Crystal  Space group  Theory  Result
Y<sub>2</sub>Sc  P-62m, #189  r²SCAN  minimum Y–Sc interatomic distance 3.34 Å
HfCuZn  P-62m, #189  r²SCAN  volume per atom 16 Å^3/atom
Ba<sub>2</sub>Au<sub>3</sub>Sn<sub>4</sub>As  P-4m2, #115  r²SCAN  ΔH<sub>f</sub> -0.6 eV per atom
α-quartz-type FePO4  P3121  r2SCAN+U  B/G ratio 1.39; longitudinal sound velocity 4.07 km/s; transverse speed of sound 2.47 km/s; mean acoustic wave velocity 2.73 km/s; Debye temperature θ<sub>D</sub> 338 K; minimal lattice thermal conductivity (k<sub>min</sub>) 0.87 W/(m K)
CaPd4P2  P42/mnm  r²SCAN  free-carrier plasma energy without interband screening 3.85 eV; minimum unscreened plasma energy over polarizations 3.64 eV; lowest plasmon energy 15.94 eV; plasmonic quality factor −ε<sub>1</sub>/ε<sub>2</sub> at 633 nm 0.46; opaque-surface solar absorptance α<sub>sol</sub> 38 %; luminous transmittance of a 10 nm thick film 35 %
UOs<sub>3</sub>  Pm-3m, #221  r²SCAN  optical dielectric constant (real part, 633 nm) 11; imaginary relative permittivity (2nk) at 633 nm 36
Cd<sub>3</sub>(CO<sub>3</sub>)(SeO<sub>3</sub>)(OH)<sub>2</sub>  Pnma, #62  r2SCAN+rVV10  mean Bader charge on cadmium atoms 1.40 e; mean Bader charge on hydrogen atoms 0.57 e; mean Bader charge on carbon atoms 2.34 e; mean Bader charge on selenium atoms 2.05 e; mean Bader charge on oxygen atoms -1.21 e
RbCaPuBr<sub>6</sub>  P-31c, #163  r2SCAN+rVV10  Pu-site μ<sub>spin</sub> magnitude (incl. SOC) 4.64 μ_B; total spin magnetic moment with spin-orbit coupling 4.86 μB per formula unit
WMnPd<sub>6</sub>  P4/mmm, #123  r²SCAN  density of states at the Fermi level with spin-orbit coupling 0.32 per eV per atom
CaCuScS<sub>3</sub>  Pnma, #62  r²SCAN  mean Bader atomic volume of calcium 13.9 Å³; mean Bader atomic volume of copper 12.6 Å³; mean Bader atomic volume of scandium 10.1 Å³; mean Bader atomic volume of sulfur 26.3 Å³
Y<sub>3</sub>ScP<sub>4</sub>  Cmmm, #65  r²SCAN  density of states at the Fermi level 0.080 per eV per atom
ScInSnCl<sub>6</sub>  P312, #149  r2SCAN+rVV10  CBM effective mass 6.10 m_e